Relaxed structures from a DFT study of the aqueous cleavage of the Si-H bond of SiF3-H by water (helped by H3PO4); 3 further explicit waters

They can include metastable forms and fragments. Learned potentials proposed many of the starting structures.

The reactants' complex (3 F, 12 H, 8 O, 1 P and 1 Si atoms, singlet), relaxed in B3LYP-D4 in a continuum of water:
25
pbc="F F F"
F -3.94 -1.908 1.391
Si -2.763 -1.432 0.416
F -1.834 -2.717 0.276
F -1.984 -0.328 1.261
H -3.357 -0.953 -0.816
O 0.751 -0.263 2.41
O 0.65 0.856 -2.763
P -0.75 0.691 -2.07
O -0.894 1.822 -0.982
O -1.866 0.749 -3.034
O -0.735 -0.695 -1.306
O 2.606 0.816 -1.081
O 0.969 1.982 0.851
O 1.376 -1.422 0.022
H 1.27 -0.378 3.222
H -0.17 -0.447 2.659
H 1.462 0.864 -2.136
H -0.183 1.876 -0.264
H 0.111 -0.97 -0.813
H 2.437 -0.084 -0.728
H 2.222 1.393 -0.383
H 0.892 1.252 1.514
H 0.993 2.81 1.354
H 1.207 -1.134 0.952
H 1.529 -2.379 0.051

The products' complex (3 F, 12 H, 8 O, 1 P and 1 Si atoms, singlet), relaxed in B3LYP-D4 in a continuum of water:
25
pbc="F F F"
F 0.024 -3.047 2.147
Si 0.738 -1.741 1.474
F 2.236 -2.233 2.103
F -0.769 -1.253 0.856
H -0.614 -2.779 -2.272
O -1.816 -0.082 -1.337
O -0.168 4.09 0.715
P -0.204 2.546 0.393
O -1.571 2.354 -0.355
O 0.967 2.053 -0.391
O -0.311 1.947 1.825
O 0.755 -0.038 -1.822
O 1.317 -1.857 -0.101
O 0.802 -0.302 2.338
H -1.686 -0.663 -0.558
H -0.247 -0.1 -1.883
H -0.183 4.677 -0.061
H -1.729 1.445 -0.76
H -0.856 -3.348 -2.714
H 0.906 0.83 -1.285
H 1.016 -0.796 -1.184
H -2.586 -0.413 -1.825
H 2.239 -2.154 -0.169
H 1.604 -0.177 2.869
H 0.134 1.042 1.997

An intermediate (3 F, 12 H, 8 O, 1 P and 1 Si atoms, singlet), relaxed in B3LYP-D4 in a continuum of water:
25
pbc="F F F"
F 0.787 0.531 2.314
Si -0.807 0.039 1.854
F -2.417 -0.393 1.429
F -1.174 1.606 1.562
H -0.968 -0.617 3.158
O 3.136 -0.175 -0.881
O 1.07 -1.332 -1.577
P -0.281 -1.073 -0.985
O -1.182 -2.315 -1.231
O -1.032 0.143 -1.616
O -0.153 -0.804 0.546
O -3.516 -2.243 -0.184
O 2.185 1.791 0.419
O 0.229 2.369 -1.463
H 2.251 -0.697 -1.174
H 3.652 -0.755 -0.292
H 2.826 0.641 -0.327
H -2.13 -2.318 -0.835
H -0.545 1.049 -1.56
H -3.296 -1.6 0.524
H -3.743 -3.067 0.276
H 2.792 2.473 0.747
H 1.729 1.41 1.207
H -0.343 3.08 -1.134
H 0.928 2.257 -0.776

The products' complex (3 F, 12 H, 8 O, 1 P and 1 Si atoms, singlet), relaxed in B3LYP-D4 in a continuum of water:
25
pbc="F F F"
F -3.911 0.005 0.868
Si -2.58 0.246 -0.108
F -2.899 -1.099 -0.959
F -3.148 1.682 -0.611
H -0.92 -3.448 0.226
O -1.503 0.187 1.156
O 2.411 -0.078 -0.297
P 2.071 0.056 1.237
O 3.276 0.913 1.8
O 1.814 -1.237 1.906
O 0.916 1.113 1.396
O 0.189 2.667 -0.872
O -1.188 0.521 -1.266
O 0.559 -1.44 -1.616
H -1.895 0.035 2.031
H -0.019 0.734 1.314
H 1.768 -0.643 -0.818
H 4.14 0.465 1.798
H -0.469 -3.069 0.708
H 0.874 2.824 -1.542
H 0.671 2.381 -0.071
H -0.551 -0.237 -1.423
H -0.642 1.378 -1.166
H 0.742 -1.699 -2.534
H 0.293 -2.255 -1.156

An intermediate (3 F, 12 H, 8 O, 1 P and 1 Si atoms, singlet), relaxed in B3LYP-D4 in a continuum of water:
25
pbc="F F F"
F -2.205 -0.654 -1.339
Si -1.579 -2.16 -1.008
F -0.022 -1.57 -1.467
F -3.129 -2.687 -0.538
H -1.519 -3.157 -2.088
O -0.983 -2.384 0.551
O 2.135 0.811 1.038
P 1.072 0.144 1.973
O -0.277 0.781 1.907
O 1.726 0.224 3.409
O 1.062 -1.389 1.711
O -1.55 1.636 -0.098
O 1.664 0.515 -1.494
O 0.102 2.735 -1.648
H 0.239 -1.774 1.236
H -1.632 -2.711 1.194
H 1.977 0.708 0.037
H -1.016 1.292 0.719
H 1.856 1.124 3.757
H -0.882 2.138 -0.73
H -1.858 0.835 -0.587
H 2.433 0.303 -2.046
H 1.056 -0.259 -1.552
H 0.776 2.013 -1.702
H 0.554 3.487 -1.232

An intermediate (3 F, 12 H, 8 O, 1 P and 1 Si atoms, singlet), relaxed in B3LYP-D4 in a continuum of water:
25
pbc="F F F"
F 2.673 2.075 1.314
Si 2.742 0.824 0.108
F 2.723 -0.438 -1.063
F 2.356 -0.271 1.267
H 4.156 1.117 -0.16
O -3.445 -2.298 -1.727
O -0.859 0.564 -1.144
P -1.559 0.059 0.15
O -0.778 -1.138 0.732
O -3.009 -0.303 -0.226
O -1.7 1.153 1.221
O 0.856 -2.371 -0.703
O 1.469 1.561 -0.724
O 0.213 2.094 2.562
H -3.373 -3.13 -1.231
H -2.785 -2.371 -2.437
H 0.093 0.92 -1.033
H -0.113 -1.664 0.103
H -3.161 -1.121 -0.843
H 1.568 -1.726 -0.918
H 0.471 -2.632 -1.555
H 1.225 2.433 -0.375
H -0.863 1.519 1.732
H 1.101 2.133 2.145
H -0.001 3.009 2.805

An intermediate (3 F, 12 H, 8 O, 1 P and 1 Si atoms, singlet), relaxed in B3LYP-D4 in a continuum of water:
25
pbc="F F F"
F 0.789 0.561 2.374
Si -0.789 0.059 1.903
F -2.375 -0.404 1.431
F -1.184 1.622 1.625
H -0.963 -0.615 3.195
O 3.132 -0.171 -1.02
O 1.106 -1.526 -1.464
P -0.263 -1.104 -0.915
O -1.171 -2.327 -1.141
O -0.874 0.106 -1.651
O -0.098 -0.757 0.583
O -3.53 -2.161 -0.265
O 2.156 1.867 0.439
O 0.217 2.336 -1.401
H 1.974 -0.939 -1.253
H 3.775 -0.675 -0.496
H 2.865 0.602 -0.453
H -2.16 -2.291 -0.812
H -0.416 1.055 -1.537
H -3.335 -1.547 0.475
H -3.828 -2.986 0.152
H 2.723 2.587 0.758
H 1.737 1.471 1.234
H -0.415 2.985 -1.052
H 0.925 2.252 -0.709
